DFT results

Compound	Symmetry	Case	Theory	Result
GaRuLaN	P4/nmm	-	GGA-PBEsol	formation energy per atom -0.7 eV atom⁻¹
SiTeS	P2$_{1}$/c	vacant S site	the study of a defect in HSE06 (with r2SCAN+rVV10's lattice and size correction)	depth of the defect donor level from the conduction band edge (HSE06 hybrid functional) 2.70 eV; E$_{A}$ − E$_{VBM}$ of the defect (HSE06) 2.42 eV; distance of the deepest V_S transition level from the closest band edge in HSE06 0.29 eV